Computed values

OsRu2Pd4 [C2/m, #12] by PBEsol -> density of electronic states g(E) within roughly 0.4 eV on either side of the Fermi level 1.116 states/eV per atom, isotropic shear modulus μ (Hill approximation) 131.0 GPa, aggregate Young's modulus Y (VRH) 337.6 GPa, frequency of the highest optical mode at Γ in the computed cell 241.5 1/cm, alloy formation enthalpy from the C2/m parent compounds Os3Pd4 and Ru3Pd4 -7.760 meV/atom, νH 0.288
PbMnBr4 [P2/m, #10], atomically thin sheet, 2 layers by HSE06+D3 -> ionization potential 7.2 eV
MgAgAs-type ErPtSb, (1 1 0) surface plane, 4.6 Å film by r2SCAN -> theoretical energy gap 0.0 eV
Bi3As5Se12 [Pm, #6] by HSE06 -> mean bond length at the Bi site for 7-fold coordination 3.099 Å, mean bond length at the As site for 7-fold coordination 3.015 Å
Mg4IrCu [I422, #97], Pb_{Mg} center, 1 in 32 by r2SCAN -> a-axis lattice constant 6.361 Å, unit-cell edge length c 5.358 Å, avg. dopant–NN distance (15 neighbors) 3.178 Å, lattice volume change on a per-atom basis 0.527 %
Rb19BaCu4Sb8 [Cm] by MS0 (remark: doubtful: the moment doesn't fit the electron count, so bands are partly filled on this k-mesh) -> largest local spin magnetic moment μ_spin 0.044 μB
Cd2MgHg3Zn2S8 [C2, #5] by HSE06 -> theoretical energy gap 1.8 eV
BaZnCr2O8 [R-3, #148], neutral V_{Ba} center, 48-atom cell by r2SCAN+rVV10 -> net μ_spin per cell 2 μB, largest local spin magnetic moment μ_spin 0.131 μB
In8Se7S [R3m, #160] by HSE06+D3 -> theoretical energy gap 1.2 eV
VAl5 [P6322, #182], (10-10) surface plane, 4.2 Å film by r2SCAN -> average nearest-neighbour interatomic distance 2.679 Å, separation of the film's two opposite outermost atomic planes 2.863 Å, minimum interatomic distance 2.670 Å
Mo4S5Se2Te [Pm, #6], atomically thin sheet, 3 layers by r2SCAN+D3(BJ) (remark: doubtful) -> ionization potential 4.3 eV
RuAl2 [I4/mmm, #139], Nb_{Al} center, 1 in 18 by r2SCAN+D3(BJ)-ATM (remark: doubtful: the moment doesn't fit the electron count, so bands are partly filled on this k-mesh) -> theoretical energy separation between the highest filled and lowest empty states 0.000 eV
Ti4VGe3 [I4/mcm, #140], (1 0 1) surface plane, 8.8 Å film by PBEsol -> work function φ 3.9 eV
InBr2 [Pnna, #52], (0 0 1) surface plane, 5.2 Å film by HISS -> theoretical energy gap 4.3 eV
SnGe2C3Si2 [P1, #1] by SevenNet-0 (machine-learned potential) -> compression modulus 141 GPa
ZrPd5Ag2 [I4/mmm, #139], (1 0 0) surface plane, 6.0 Å film by EV93 -> work function φ 3.9 eV